[r²SCAN+rVV10] cubic Au(111)/hexagonal MgTe(10-10): shortest distance across = 2.66 Å, interface dipole = 0.32 eV
[r²SCAN+rVV10] Im-3m V(111) on P63/mmc AuSn(0001): shortest distance across = 2.59 Å, contact potential = -0.80 eV
[r²SCAN+rVV10] hexagonal Ti5Si3(10-10)/cubic Dy2O3(110): shortest distance across = 1.92 Å, interface dipole = 2.56 eV
[r²SCAN+rVV10] cubic LaRh2(110)/orthorhombic CaZrO3(100): shortest distance across = 2.19 Å, interface dipole = 0.72 eV